Calculated properties

HfTiGeSi3 (space group C2), +3% shear strain between [001] and [010] | PET-OMat-S (machine-learned potential) | energy relative to the unstrained cell 3.077 meV/atom | shear stress 2.096 GPa
CoCuSn$_2$ (space group P$\bar{6}$m2), -1% uniaxial strain along [11-20] | PET-MAD-S 1.6 (machine-learned potential) | energy relative to the unstrained cell 0.223 meV/atom | uniaxial stress, positive in tension -0.454 GPa
Li3PO4 (space group Pnma), -2% biaxial strain in the (001) plane | MACE-MPA-0 (machine-learned potential) | energy relative to the unstrained cell 3.988 meV/atom | mean in-plane stress, positive in tension -3.196 GPa
NiS (nickel(II) sulfide) (space group Fm$\bar{3}$m), +3% uniaxial strain along [111] | PET-OMat-S (machine-learned potential) | energy relative to the unstrained cell 2.171 meV/atom | uniaxial stress, positive in tension 1.816 GPa
La2Ti2O7 (space group Cmc21), +1.5% shear strain between [001] and [100] | GGA-PBE | energy relative to the unstrained cell 0.900 meV/atom | shear stress 1.535 GPa
LuGa$_3$O$_6$ (space group Cm), +2.4% biaxial strain in the (010) plane, other dimensions held | SevenNet-0 (machine-learned potential) | energy relative to the unstrained cell 13.28 meV/atom | mean in-plane stress, positive in tension 6.981 GPa
CsRbCd2F6 (space group Fm-3m), +2% uniaxial strain along [111], other dimensions held | PW91 | energy relative to the unstrained cell 1.584 meV/atom | uniaxial stress, positive in tension 1.470 GPa
face-centered cubic gold, +0.8% biaxial strain in the (001) plane | EAM (force field) | energy relative to the unstrained cell 0.500 meV/atom | mean in-plane stress, positive in tension 0.542 GPa
HfTiO$_4$ (hafnium titanate) (space group C2/m), +3% biaxial strain in the (010) plane | PET-OMat-S (machine-learned potential) | energy relative to the unstrained cell 21.64 meV/atom | mean in-plane stress, positive in tension 8.156 GPa
cubic silicon nitride, +3.6% shear strain between [001] and [110] | AM05 | energy relative to the unstrained cell 11.28 meV/atom | shear stress 12.02 GPa
rock-salt silver chloride, +2.4% biaxial strain in the (111) plane | GFN1-xTB (tight binding) | energy relative to the unstrained cell 1.227 meV/atom | mean in-plane stress, positive in tension 0.393 GPa
Cs$_2$SnBr$_3$I$_3$ (space group R3m), +2% biaxial strain in the (11-20) plane | r2SCAN meta-GGA | energy relative to the unstrained cell 1.852 meV/atom | mean in-plane stress, positive in tension 0.372 GPa
hexagonal WO3 (space group P6/mmm), -1% uniaxial strain along [11-20] | MACE-MPA-0 (machine-learned potential) | energy relative to the unstrained cell 1.525 meV/atom | uniaxial stress, positive in tension -3.112 GPa
Sr$_3$Ru$_2$SnO$_9$ (space group Cmmm), +0.75% biaxial strain in the (001) plane | MACE-MPA-0 (machine-learned potential) | energy relative to the unstrained cell 1.125 meV/atom | mean in-plane stress, positive in tension 1.812 GPa
Zn$_2$GeSiN$_4$ (space group Pc), -2.4% uniaxial strain along [001] | GGA-PBEsol | energy relative to the unstrained cell 5.646 meV/atom | uniaxial stress, positive in tension -6.800 GPa
K$_5$AgS$_3$ (space group P$\bar{6}$2m), +1.5% biaxial strain in the (0001) plane, other dimensions held | GGA-PBE | energy relative to the unstrained cell 1.578 meV/atom | mean in-plane stress, positive in tension 0.764 GPa
NaSr$_2$LaTi$_4$O$_{12}$ (space group P$\bar{4}$2m), +0.8% biaxial strain in the (001) plane | r²SCAN+D3(BJ) | energy relative to the unstrained cell 1.541 meV/atom | mean in-plane stress, positive in tension 2.656 GPa
TaWC (space group C2/m), -1.2% biaxial strain in the (001) plane | MACE-MPA-0 (machine-learned potential) | energy relative to the unstrained cell 6.914 meV/atom | mean in-plane stress, positive in tension -7.135 GPa
Sb$_8$Te$_3$Se$_9$ (space group Pm), -1% uniaxial strain along [010] | PBE+D3(BJ) | energy relative to the unstrained cell 0.551 meV/atom | uniaxial stress, positive in tension -0.626 GPa
ZrCo$_6$Ge$_6$ (space group P6/mmm), +3% biaxial strain in the (0001) plane | PET-MAD-S 1.6 (machine-learned potential) | energy relative to the unstrained cell 22.12 meV/atom | mean in-plane stress, positive in tension 8.634 GPa
HfTiB$_2$ (space group Pmc2$_1$), -3% biaxial strain in the (001) plane | PET-OMat-S (machine-learned potential) | energy relative to the unstrained cell 32.27 meV/atom | mean in-plane stress, positive in tension -15.36 GPa
MnFeNi$_6$ (space group P4/mmm), +1.5% biaxial strain in the (001) plane, other dimensions held | MEAM (force field) | energy relative to the unstrained cell 6.040 meV/atom | mean in-plane stress, positive in tension 5.515 GPa
Fe$_7$Co$_5$Ni$_2$ (space group Cmmm), +4.5% shear strain between [100] and [001] | MEAM (force field) | energy relative to the unstrained cell 10.88 meV/atom | shear stress 6.662 GPa
LaY$_3$O$_6$ (space group R3), +2.4% biaxial strain in the (0001) plane, other dimensions held | PET-OMat-S (machine-learned potential) | energy relative to the unstrained cell 18.52 meV/atom | mean in-plane stress, positive in tension 7.626 GPa